Computed values

According to PBEsol, GeSi4C5 (space group I-4m2) (-1.2% uniaxial strain along [110]) has a lattice parameter a of 3.097 Å, a unit-cell edge length c of 22.05 Å, a crystallographic density Dx of 3.848 g/cm^3, an avg. NN distance rNN of 1.894 Å, a distance from silicon to the closest atom in its first coordination shell of 1.882 Å and a distance from Si to its farthest first-shell neighbor of 1.891 Å.
At the PBEsol level, ordered In₀.₂Al₀.₈N (space group R3m) (remark: without LO-TO splitting) shows an ω_max(Γ) of 840 cm⁻¹.
At the LDA level, CFHgKO₃ (space group P6̄m2) shows a DOS near EF (about ±0.2 eV) of 0.045 states/eV per atom.
At the PW91 level, Co₂InSb (space group P2₁) (external pressure of 4 GPa) (remark: doubtful) shows a DOS near EF (about ±0.2 eV) of 0.483 states/eV per atom.
At the LDA (VWN)+SOC level, S₂W (space group P6₃/mmc) (+3% (0001) biaxial strain) shows a theoretical VBM–CBM gap of 0.56 eV. In experiments on unstrained S2W (2H, P63/mmc), the band gap is 1.35 eV (single crystal, 300 K, indirect, optical absorption).
According to HSE06@PBE, InN₃Y₂ (space group P3̄m1) (under uniaxial strain of -1% in the [0001] direction) has a theoretical VBM–CBM gap of 1.76 eV.
According to PBE, In3GaP4 (space group P-43m) (+2.4% biaxial strain in the (111) plane) has an electron band mass of 0.04 m₀.
According to GW (G₀W₀@PBE), AsCaISr (space group Pmm2) has a theoretical minimum direct energy gap of 2.001 eV.
According to vdW-DF-cx, AlAuBrN (space group R3m) has a V/N of 20.0 A^3/atom.
At the r2SCAN level, high quartz (O₂Si) shows a theoretical VBM–CBM gap of 6.27 eV. Measurements on O2Si (quartz, P3121) find a band gap of 9.0 eV (approximate).
At the LDA level, Al₂B₄N₃P₃ (space group Amm2) shows a directionally averaged hole effective mass (harmonic mean) of 0.545 m₀.
According to AM05, Ge₂Ni₃PdSi₂ (space group Pm) (-1.5% (010) biaxial strain) has a theoretical VBM–CBM gap of 0.00 eV.